DFT results

Calculations on trigonal Y3HfAl8 (#156) with r2SCAN yield a resistivity from phonons at 300 K (in the basal plane) of 24.77 μΩ cm, a resistivity from phonons at 300 K (along c) of 39.82 μΩ cm, an electron-phonon coupling constant λ of 0.267 and an electrons' mean free path at 300 K of 8.143 nm.

With PBEsol, we obtain for tetragonal NiCuIn4 (#123) (on the lattice of NiAgIn4) a resistivity from phonons at 300 K (in the basal plane) of 6.787 μΩ cm, a resistivity from phonons at 300 K (along c) of 7.926 μΩ cm, an electron-phonon coupling constant λ of 0.324 and an electrons' mean free path at 300 K of 14.94 nm.

With PBEsol, we obtain for hexagonal La2CuSi3 (#187) a resistivity from phonons at 300 K (in the basal plane) of 29.67 μΩ cm, a resistivity from phonons at 300 K (along c) of 228.3 μΩ cm and an electrons' mean free path at 300 K of 4.609 nm.

With PBEsol, we obtain for Sr2P (I41/amd) (remark: doubtful) a resistivity from phonons at 300 K (in the basal plane) of 211.4 μΩ cm, a resistivity from phonons at 300 K (along c) of 195.1 μΩ cm, an electron-phonon coupling constant λ of 0.437 and an electrons' mean free path at 300 K of 2.345 nm.

With r2SCAN, we obtain for tetragonal TiNbMoZn (#99) a resistivity from phonons at 300 K (in the basal plane) of 40.00 μΩ cm, a resistivity from phonons at 300 K (along c) of 46.91 μΩ cm, an electron-phonon coupling constant λ of 0.643 and an electrons' mean free path at 300 K of 3.271 nm.

Calculations on hexagonal LiAuSn (#194) with PBEsol yield a resistivity from phonons at 300 K (in the basal plane) of 20.25 μΩ cm, a resistivity from phonons at 300 K (along c) of 13.43 μΩ cm, an electron-phonon coupling constant λ of 0.635 and an electrons' mean free path at 300 K of 8.257 nm.

Calculations on tetragonal AlLaSn (#139) with r2SCAN (remark: doubtful) yield a resistivity from phonons at 300 K (in the basal plane) of 56.63 μΩ cm, a resistivity from phonons at 300 K (along c) of 83.80 μΩ cm, an electron-phonon coupling constant λ of 0.682 and an electrons' mean free path at 300 K of 3.876 nm.

With r2SCAN, we obtain for TaTiRu6 (P4/mmm) a resistivity from phonons at 300 K (in the basal plane) of 22.96 μΩ cm, a resistivity from phonons at 300 K (along c) of 25.79 μΩ cm, an electron-phonon coupling constant λ of 1.202 and an electrons' mean free path at 300 K of 2.764 nm.

Calculations on Ru5Cu (P-62m) with r2SCAN yield a resistivity from phonons at 300 K (in the basal plane) of 29.33 μΩ cm, a resistivity from phonons at 300 K (along c) of 23.26 μΩ cm, an electron-phonon coupling constant λ of 0.457 and an electrons' mean free path at 300 K of 4.210 nm.

With PBEsol, we obtain for hexagonal Pt3Rh (#187) (remark: doubtful) a resistivity from phonons at 300 K (in the basal plane) of 14.87 μΩ cm.

Calculations on tetragonal RhCu2Al (#123) with r2SCAN yield a resistivity from phonons at 300 K (in the basal plane) of 8.298 μΩ cm, a resistivity from phonons at 300 K (along c) of 21.37 μΩ cm, an electron-phonon coupling constant λ of 0.292 and an electrons' mean free path at 300 K of 14.95 nm.

Calculations on hexagonal SrIn2Ag3 (#191) with r2SCAN yield a resistivity from phonons at 300 K (in the basal plane) of 40.09 μΩ cm, a resistivity from phonons at 300 K (along c) of 20.25 μΩ cm, an electron-phonon coupling constant λ of 0.733 and an electrons' mean free path at 300 K of 5.422 nm.

Calculations on CaN2 (I4/mmm) (on the lattice of SrN2) with r2SCAN (remark: doubtful) yield a resistivity from phonons at 300 K (in the basal plane) of 98.75 μΩ cm, a resistivity from phonons at 300 K (along c) of 51.30 μΩ cm, an electron-phonon coupling constant λ of 1.330 and an electrons' mean free path at 300 K of 1.721 nm.

Calculations on rhombohedral HfNbBN (#160) (on the lattice of HfNbCN) with PBEsol yield a resistivity from phonons at 300 K (in the basal plane) of 21.98 μΩ cm, a resistivity from phonons at 300 K (along c) of 20.48 μΩ cm, an electron-phonon coupling constant λ of 0.608 and an electrons' mean free path at 300 K of 5.102 nm.

Calculations on Ti3TaAl2C2 (P3m1) with r2SCAN yield a resistivity from phonons at 300 K (in the basal plane) of 15.96 μΩ cm, a resistivity from phonons at 300 K (along c) of 46.42 μΩ cm, an electron-phonon coupling constant λ of 0.198 and an electrons' mean free path at 300 K of 11.30 nm.

With PBEsol, we obtain for tetragonal NbAl3 (#123) a resistivity from phonons at 300 K (in the basal plane) of 12.54 μΩ cm, a resistivity from phonons at 300 K (along c) of 19.36 μΩ cm, an electron-phonon coupling constant λ of 0.449 and an electrons' mean free path at 300 K of 8.183 nm. When NbAl3 (I4/mmm) is measured, the resistivity is 49 μΩ cm (293 K).

Calculations on YCuAl (P-62m) with r2SCAN yield a resistivity from phonons at 300 K (in the basal plane) of 38.98 μΩ cm, a resistivity from phonons at 300 K (along c) of 15.12 μΩ cm, an electron-phonon coupling constant λ of 0.305 and an electrons' mean free path at 300 K of 7.293 nm.

Calculations on trigonal Mo2Zn (#164) (on the lattice of Mo2Al) with r2SCAN yield a resistivity from phonons at 300 K (in the basal plane) of 9.822 μΩ cm, a resistivity from phonons at 300 K (along c) of 14.88 μΩ cm, an electron-phonon coupling constant λ of 0.261 and an electrons' mean free path at 300 K of 12.67 nm.

With PBEsol, we obtain for rhombohedral ordered BaMg1.5Zn0.5 (#166) (remark: doubtful) a resistivity from phonons at 300 K (in the basal plane) of 148.2 μΩ cm, a resistivity from phonons at 300 K (along c) of 129.2 μΩ cm, an electron-phonon coupling constant λ of 1.654 and an electrons' mean free path at 300 K of 1.319 nm.

Calculations on trigonal CuAl5 (#164) (on the lattice of AgAl5) with PBEsol yield a resistivity from phonons at 300 K (in the basal plane) of 7.051 μΩ cm, a resistivity from phonons at 300 K (along c) of 10.30 μΩ cm, an electron-phonon coupling constant λ of 0.679 and an electrons' mean free path at 300 K of 9.212 nm.

Calculations on tetragonal Ta4CN (#119) with r2SCAN (remark: doubtful) yield a resistivity from phonons at 300 K (in the basal plane) of 92.51 μΩ cm, a resistivity from phonons at 300 K (along c) of 176.3 μΩ cm, an electron-phonon coupling constant λ of 1.383 and an electrons' mean free path at 300 K of 1.270 nm.

Calculations on hexagonal Nb2BP (#194) with r2SCAN yield a resistivity from phonons at 300 K (in the basal plane) of 30.84 μΩ cm, a resistivity from phonons at 300 K (along c) of 15.17 μΩ cm, an electron-phonon coupling constant λ of 0.310 and an electrons' mean free path at 300 K of 10.66 nm.

With r2SCAN, we obtain for tetragonal Y4Ir3Pd (#123) a resistivity from phonons at 300 K (in the basal plane) of 12.25 μΩ cm, a resistivity from phonons at 300 K (along c) of 7.494 μΩ cm, an electron-phonon coupling constant λ of 0.174 and an electrons' mean free path at 300 K of 16.40 nm.

Calculations on hexagonal Ru5Al (#189) (on the lattice of Cu5Al) with r2SCAN yield a resistivity from phonons at 300 K (in the basal plane) of 29.42 μΩ cm, a resistivity from phonons at 300 K (along c) of 34.24 μΩ cm, an electron-phonon coupling constant λ of 0.710 and an electrons' mean free path at 300 K of 3.091 nm.